DFT results

We ran r2SCAN+rVV10 on a neutral nickel-site vacancy in CoNi₂S₄ (space group I4₁/amd, no. 141) (supercell of 28 atoms) and found that its mean density of states in a window of roughly ±0.4 eV centred on EF is 0.558 states/eV per atom. When Bi substituting for Ta in TaW2N3 (space group R32) (under +2% of biaxial strain in the (0001) plane, 1 in 4) is calculated with DFT (r2SCAN), the mean density of states in a window of roughly ±0.4 eV centred on EF is 0.421 states/eV per atom. We ran DFT (PBE) on palladium incorporated on the gold sublattice (site 3 of 3) in Cu₄InAu₃Sn₄ (space group P4mm, no. 99) (1/6 substitution) and found that its mean density of states in a window of roughly ±0.4 eV centred on EF is 0.359 states/eV per atom. We ran AM05 on LaCuSb2 (space group P4/nmm) and found that its mean density of states in a window of roughly ±0.4 eV centred on EF is 0.287 states/eV per atom.